Simulation summary

InAl7N8 (space group P3m1) (+2% biaxial strain in (10-10), no Poisson relaxation) was studied in MACE-MPA-0+D3(BJ) (machine-learned potential), where its E(ε) − E(0) equals 10.76 meV atom⁻¹ and its average in-plane stress (tensile positive) equals 7.614 GPa.

Within LDA, GeSiO4 (space group Cmmm) (-1% [100] uniaxial strain) is found to have an E(ε) − E(0) of 1.533 meV atom⁻¹ and a uniaxial normal stress (compression negative) of -5.466 GPa.

InGaS2 (space group P-6m2) (+1.5% [0001] uniaxial strain) was studied in PBE+D3, where its E(ε) − E(0) equals 0.664 meV atom⁻¹ and its uniaxial normal stress (compression negative) equals 0.540 GPa.

In3GaTe2Se2 (space group P3m1) (under biaxial strain of -3.6% in the (0001) plane) was studied in PBE+D3(BJ), where its E(ε) − E(0) equals 18.38 meV atom⁻¹ and its average in-plane stress (tensile positive) equals -2.834 GPa.

Within SevenNet-l3i5 (machine-learned potential), Ge3Sn (space group R3m) (+3% uniaxial strain along [11-20]) is found to have an E(ε) − E(0) of 3.645 meV atom⁻¹ and a uniaxial normal stress (compression negative) of 1.450 GPa.

Within PET-MAD-S 1.6 (machine-learned potential), KGaSe2 (space group I-42d) (under biaxial strain of +0.8% in the (001) plane) is found to have an E(ε) − E(0) of 0.727 meV atom⁻¹ and an average in-plane stress (tensile positive) of 0.494 GPa.

CuInAsCl (space group I212121) (under biaxial strain of +2.4% in the (001) plane) was studied in PBEsol, where its E(ε) − E(0) equals 4.109 meV atom⁻¹ and its average in-plane stress (tensile positive) equals 1.208 GPa.

Within GFN1-xTB (tight binding), In2GaP3 (space group P3m1) (under biaxial strain of +0.5% in the (0001) plane) is found to have an E(ε) − E(0) of 0.494 meV atom⁻¹ and an average in-plane stress (tensile positive) of 0.629 GPa.